Simulation summary

compound  case  functional  remark  C_Q(¹⁷O) [MHz]
non-crystalline InGaZnO4 formed by cooling at 270 kelvin per picosecond  O atom (bonded to 2 In and 1 Zn; 2.88 Å from the defect) at an O vacancy (charge 0; the missing O was bonded to 2 In and 1 Ga; nearest metals In at 1.7 Å, In at 1.8 Å, Ga at 2.4 Å, Ga at 3.5 Å and In at 3.7 Å)  LAK on r2SCAN geometries  such values missed their lab check; a learned potential made the glass; includes a lasting rearrangement of the glass  -5.32